First-principles data

At the DFT-r2SCAN level, orthorhombic FeRu2Ir (space group Pnma, orthorhombic) shows a density of states at the Fermi level of 0.87 per eV per atom. According to DFT-r2SCAN, tetragonal Ti5WIr4 (space group P4/mmm, tetragonal) has a density of states at the Fermi level of 0.84 per eV per atom. At the DFT-r2SCAN level, tetragonal TiCo4Ga3 (space group I4/mmm, tetragonal) shows a density of states at the Fermi level of 0.28 per eV per atom. According to DFT-r2SCAN, tetragonal Fe2Co4Zn2C (space group I4/mmm, tetragonal) has a density of states at the Fermi level of 0.26 per eV per atom. At the DFT-r2SCAN level, monoclinic Y6C2PTe3 (space group C2/m, monoclinic) shows a density of states at the Fermi level of 0.24 per eV per atom. According to DFT-r2SCAN, rhombohedral Hf2Fe3Co (space group R-3m, rhombohedral) has a density of states at the Fermi level of 0.53 per eV per atom. At the DFT-r2SCAN level, tetragonal La2HfIr4Ge3 (space group P-4m2, tetragonal) shows a density of states at the Fermi level of 0.40 per eV per atom. According to DFT-r2SCAN, tetragonal Ta2Pt9Cu (space group P4/mmm, tetragonal) has a density of states at the Fermi level of 0.44 per eV per atom. At the DFT-r2SCAN level, Pd4Cu2Ag (space group R-3m) shows a density of states at the Fermi level of 0.73 per eV per atom. At the DFT-r2SCAN level, orthorhombic ScRu2Si2 (space group Pbcm, orthorhombic) shows a density of states at the Fermi level of 0.11 per eV per atom. At the DFT-r2SCAN level, tetragonal Ca2Pt3InGa4 (space group P-4m2, tetragonal) shows a density of states at the Fermi level of 0.44 per eV per atom. According to DFT-r2SCAN, tetragonal MgMoRh6 (space group P4/mmm, tetragonal) has a density of states at the Fermi level of 1.03 per eV per atom. According to DFT-r2SCAN, Ca3Au4In7 (space group C2/m) has a density of states at the Fermi level of 0.36 per eV per atom. At the DFT-r2SCAN level, tetragonal Mg3TaIr4 (space group P4/mmm, tetragonal) shows a density of states at the Fermi level of 0.22 per eV per atom. According to DFT-r2SCAN, tetragonal TiNi9Ga2 (space group P4/mmm, tetragonal) has a density of states at the Fermi level of 0.63 per eV per atom. At the DFT-r2SCAN level, hexagonal CaIr3Si2 (space group P6/mmm, hexagonal) shows a density of states at the Fermi level of 0.32 per eV per atom.